Crystal & Case & Method & Remark & Result \\
\hline
hydroxylated monoclinic HfO$_{2}$($\bar{1}$11) with 2.3 terminal and 2.3 bridging OH/nm² & reaction O-H* + SiH3(NSi2H6) → O-SiH3* + disilazane (first ligand exchange), slab model with a 1.31 nm² lateral cell & rev-vdW-DF2//r2SCAN+rVV10 & not checked against measurements & energy of the separated products relative to the separated reactants, at the best site found -0.54 eV \\
non-crystalline SiO$_{2}$ with 4.1 surface OH per nm² & reaction O-H* + (O)2SiH(NMe2)* → (O)3SiH* + HNMe2 (later ligand exchange; following O-H* + SiH(NMe2)3 → O-SiH(NMe2)2* + HNMe2 and then O-H* + O-SiH(NMe2)2* → (O)2SiH(NMe2)* + HNMe2; the grafted Si is bonded to two O of the surface), slab model with a 1.45 nm² lateral cell & r2SCAN+rVV10 & not checked against measurements; may be largely strain; one patch of a glass that a learned potential made & reaction energy including product desorption 1.78 eV; ΔE(ads. products), pre-desorption reaction energy 0.19 eV; energy required to desorb the gaseous product 1.59 eV \\
Si(100)-(2×1), with one OH and one H on each dimer, and every OH on the same side of the row & reaction O-H* + O-AlCl2* → (O)2AlCl* + HCl (later ligand exchange; following O-H* + AlCl3 → O-AlCl2* + HCl; the grafted Al is bonded to one O and one OH of the surface), 1.18 nm² cell & HSE06-D3(BJ)//r2SCAN+rVV10 & not checked against measurements & reaction energy including product desorption 1.61 eV; ΔE(ads. products), pre-desorption reaction energy 1.01 eV; energy required to desorb the gaseous product 0.61 eV \\
reaction Ru(tmm)(CO)2* → Ru(tmm)(CO)* + CO* on Ru(10-15) & tmm: trimethylenemethane & optB88-vdW//rev-vdW-DF2 & this method puts whole depositions too far uphill & energy change of the surface reaction, each species adsorbed on its own -0.36 eV \\
the reaction Rh(cyclo[CCHCHCHCH])(cod)* → Rh(cod)* + cyclo[CCHCHCHCH]* on Rh(111) & cod: 1,5-cyclooctadiene & optB88-vdW//rev-vdW-DF2 & this method puts whole depositions too far uphill & energy change of the surface reaction, each species adsorbed on its own 0.55 eV \\
the reaction Mo(CH2CHCH2)(Cp)* → Mo(Cp)* + CH2CHCH2* on Mo(110) & - & RPBE//rev-vdW-DF2 & this method puts whole depositions too far uphill & energy change of the surface reaction, each species adsorbed on its own 0.07 eV \\
fluorinated silica glass (SiOF) at 7 at.% F (simulated as Si$_{36}$F$_{8}$O$_{68}$) & reaction Si-O + H2 → Si-H + H-O of one molecule with one Si-O bond, lowest of all such bonds tested & r2SCAN+rVV10 & this method missed its lab check on reaction energies; the glass is a bond-switching model & E(product) − E(empty glass) − E(free molecule) 0.74 eV \\
H atom transfer from adsorbed CH$_{2}$NCH$_{2}$ to the Si-terminated (112) surface of tetragonal WSi$_{2}$, leaving CH$_{2}$NCH* & - & optB88-vdW//rev-vdW-DF2 & not checked against measurements & energy change of the surface reaction, each species adsorbed on its own 0.27 eV \\
reaction Ni(Cp)* + H* → Ni* + CpH* on Al/Ni-terminated NiAl(110) & - & rev-vdW-DF2 & this method puts whole depositions too far uphill & energy change of the surface reaction, each species adsorbed on its own 1.64 eV \\
splitting of Co(CH$_{2}$CHCH$_{2}$)(CO)$_{2}$* into Co(CO)$_{2}$* + CH$_{2}$CHCH$_{2}$* on the mixed aluminum/cobalt-terminated CoAl(110) surface & - & RPBE//rev-vdW-DF2 & this method puts whole depositions too far uphill & energy change of the surface reaction, each species adsorbed on its own -0.17 eV \\
Si$_{32}$C$_{16}$O$_{48}$H$_{32}$ supercell representing OSG (SiCOH) with one CH$_{2}$ bridge per three oxygen bridges & reaction Si-C + HF → Si-F + H-C of one molecule with one Si-C bond, scission of one 1.87 Å bond chosen for its low-energy product, with 2 O and 2 C around the attacked silicon and 2 H and 2 Si around the leaving carbon, whose other bonds lie 107°, 111° and 116° from it & r2SCAN+rVV10 & this method missed its lab check on reaction energies; the glass is a bond-switching model & E(product) − E(empty glass) − E(free molecule) -1.72 eV \\
disordered RuO2 layer on Ru(0001), with 3.8 OH per nm² (a model of ruthenium's native oxide) & reaction [C2H3O2]* + MoCl5 → Cl* + [C2H3O2]MoCl4* at a full inhibitor layer of acetic acid (bound by AcOH + OH* → C2H3O2* + H2O; 3.8 per nm²), less one molecule per cell,, 1.57 nm² cell & r2SCAN+rVV10 & not checked against measurements; one patch of a glass that a learned potential made; other bonds change too; the reference layer relaxed to a lower form & reaction energy before product desorption, relative to the separated reactants -2.46 eV \\
otherwise clean GaN(10-10), with one Al atom in the nearest like top site that isn't bonded to the site & reaction H* + H* → H2(g) (recombinative desorption) at two bonded surface atoms (Ga-H and N-H), slab model with a 1.32 nm² lateral cell & rev-vdW-DF2//r2SCAN+rVV10 & not checked against measurements & reaction energy including product desorption 1.75 eV; ΔE(ads. products), pre-desorption reaction energy 1.65 eV; energy required to desorb the gaseous product 0.11 eV \\
a-Si$_{3}$N$_{4}$ surface bearing 4.3 NH$_{2}$ groups and 4.3 NH groups per nm² & reaction N-H* + Ru(chd)(CO)3 → N-Ru(CO)3(chd·H)* (Ru(chd)(CO)3 = tricarbonyl(1,3-cyclohexadiene)ruthenium), 1.16 nm² of surface per supercell & rev-vdW-DF2//r2SCAN+rVV10 & not checked against measurements; its edge-sharing tetrahedra may be unusually reactive; one patch of a glass that a learned potential made; the slab has a lower form & reaction energy before product desorption, relative to the separated reactants 0.63 eV \\
non-crystalline Al$_{2}$O$_{3}$ with 7.2 surface OH groups per square nanometer & reaction [C2H5O]* + Mo(NtBu)2(NMe2)2 → NMe2* + [C2H5O]Mo(NtBu)2(NMe2) (Mo(NtBu)2(NMe2)2 = bis(tert-butylimido)bis(dimethylamido)molybdenum) at a full inhibitor layer of ethanol (bound by EtOH + OH* → C2H5O* + H2O; 5.4 per nm²), 1.11 nm² of surface per supercell & rev-vdW-DF2//r2SCAN+rVV10 & not checked against measurements; one patch of a glass that a learned potential made; the slab has a lower form & reaction energy including product desorption, relative to the separated reactants 1.43 eV \\
elementary step AlH$_{2}$Cl* + * → AlH$_{2}$* + Cl* on Al$_{3}$Ti(110) with Al termination & - & RPBE//rev-vdW-DF2 & this method puts whole depositions too far uphill & energy change of the surface reaction, each species adsorbed on its own 0.34 eV \\
splitting of surface-bound CNH$_{2}$ into surface-bound CNH and one hydrogen adatom on the nickel/silicon-terminated (010) face of NiSi (b the shortest axis, c the longest) & - & optB88-vdW//rev-vdW-DF2 & not checked against measurements & energy change of the surface reaction, each species adsorbed on its own 0.10 eV \\
reaction CH$_{3}$CH$_{2}$CH* → CH$_{3}$CH$_{2}$C* + H* on Ru/Si-terminated CsCl-type RuSi(110) & - & RPBE//rev-vdW-DF2 & not checked against measurements & energy change of the surface reaction, each species adsorbed on its own -0.04 eV \\
Ge(100)-(2×1), with one H on each dimer atom & reaction Ge-H* + SiH3Cl → Ge-SiH3* + HCl, 1.28 nm² cell & ωB97M-V//r2SCAN+rVV10 & not checked against measurements & reaction energy before product desorption, relative to the separated reactants 0.30 eV; reaction energy including product desorption, relative to the separated reactants 0.51 eV; energy of desorption of the volatile product 0.21 eV \\
bare W(110) & reaction MoCl5 → MoCl4* + Cl* at a full inhibitor layer of methanethiol (bound by MeSH → CH3S* + ½ H2; 8.1 per nm²), less one molecule per cell,, 1.48 nm² cell & rev-vdW-DF2//r2SCAN+rVV10 & not checked against measurements; a product has no bond to the surface, and might desorb; the reference layer relaxed to a lower form & reaction energy before product desorption, relative to the separated reactants -1.28 eV \\
elementary step CH$_{3}$N* → CH$_{3}$* + N* on the Si-terminated (210) surface of TiSi (cell with b < c < a) & - & optB88-vdW//rev-vdW-DF2 & not checked against measurements & energy change of the surface reaction, each species adsorbed on its own 0.17 eV \\
Cl loss from Si$_{2}$Cl$_{6}$* to give SiCl$_{2}$SiCl$_{3}$* and Cl* on the Si-terminated (111) facet of CoSi$_{2}$ already carrying 2.7 Co adatoms per nm² & slab area 1.12 × 10⁻¹⁴ cm² per cell & RPBE//rev-vdW-DF2 & not checked against measurements; an adsorbate has partly split & energy change of the surface reaction, each species adsorbed on its own -1.30 eV \\
cyclo[CH$_{2}$CH$_{2}$CH$_{2}$CH$_{2}$CH]_ads → cyclo[CH$_{2}$CH$_{2}$CH$_{2}$CHCH]_ads + H_ads at the iridium (111) surface & - & RPBE//rev-vdW-DF2 & not checked against measurements & energy change of the surface reaction, each species adsorbed on its own -0.30 eV \\
dissociation of Al(N(CH$_{3}$)$_{2}$)2Cl* into Al(N(CH$_{3}$)$_{2}$)2* and Cl* on Al-terminated θ-CuAl$_{2}$(001) & - & r2SCAN+rVV10//rev-vdW-DF2 & this method puts whole depositions too far uphill & energy change of the surface reaction, each species adsorbed on its own 0.75 eV \\
the reaction Al(iPr-amd)(CH3)2* → Al(CH3)2* + iPr-amd* on Cu(111) & iPr-amd: N,N'-diisopropylacetamidinate & r2SCAN+rVV10//rev-vdW-DF2 & this method puts whole depositions too far uphill & energy change of the surface reaction, each species adsorbed on its own 0.55 eV \\
reaction AlCpCl* → AlCl* + (Cp)* on Al-terminated γ-TiAl(110) & - & rev-vdW-DF2 & this method puts whole depositions too far uphill & energy change of the surface reaction, each species adsorbed on its own 0.26 eV \\
SiFI_ad → SiF_ad + I_ad on δ-Ni$_{2}$Si (100) (Ni-terminated, axes b < a < c) & - & optB88-vdW//rev-vdW-DF2 & not checked against measurements; an adsorbate has partly split & energy change of the surface reaction, each species adsorbed on its own -0.26 eV \\
reaction 2 NH* → NH2* + N* on N/Ti-terminated TiN(100) & - & rev-vdW-DF2 & not checked against measurements & energy change of the surface reaction, each species adsorbed on its own 0.26 eV \\
the reaction BH2OC(CH3)(CHC(CH3)(O))* → acac* + BH2* on Ni(111) & acac: acetylacetonate & RPBE//rev-vdW-DF2 & not checked against measurements & energy change of the surface reaction, each species adsorbed on its own 0.18 eV \\
CH$_{2}$CHCH$_{2}$_ad → CH$_{2}$CHCH_ad + H_ad on IrSi (011) (Si-terminated, axes b < a < c) & - & RPBE//rev-vdW-DF2 & not checked against measurements & energy change of the surface reaction, each species adsorbed on its own 0.24 eV \\
the reaction Ru(chd)(CO)2* → Ru(CO)2* + chd* on Al-terminated RuAl(100) & chd: 1,3-cyclohexadiene & RPBE//rev-vdW-DF2 & this method puts whole depositions too far uphill & energy change of the surface reaction, each species adsorbed on its own -0.56 eV \\
organosilicate glass (SiCOH) with CH3/Si = 2/3 (Si$_{27}$C$_{18}$O$_{45}$H$_{54}$ model) & reaction Si-O + H2O → Si-OH + H-O of one molecule with one Si-O bond, for cleavage of one 1.61 Å bond selected for a low transition-state energy, where the attacked Si has 4 O neighbors and the departing O has 2 Si neighbors, with an Si–O–Si angle of 133° & r2SCAN on r2SCAN+rVV10 geometries & the same calculation in r2SCAN+rVV10 missed its lab check on reaction energies; the glass is a bond-switching model & E(product) − E(empty glass) − E(free molecule) 0.01 eV \\